Computed values

(111)-oriented Sc6In2O surface (#225), 15.4-Å-thick slab by SevenNet-l3i5 (machine-learned potential) -> surface energy 0.9 J/m²
Ag2CdGeTe4 (#121), Ga_Ge center, 1-in-4 replacement by HSE06 hybrid DFT (remark: doubtful) -> calculated widest band gap in the vicinity of the Fermi level 0.560 eV
Sc3AlN2 (P63/mmc), As substituting for N, 1 in 16 by r2SCAN meta-GGA -> DOS near E_F (about ±0.4 eV) 0.327 states/eV per atom
SrPt3Ga2 (#191) by DFT (PBEsol) -> cell volume per atom 18 Å3/atom